First-principles data

HSE06 run on IrNi₃(110) slab (P4/mmm), 5.5 Å film finished: theoretical band-gap energy = 0.00 eV
HSE06 run on delta-Cr, point defect Ti_Cr (14-fold site), 1 in 32 finished: ΔE_sub = 0.34 eV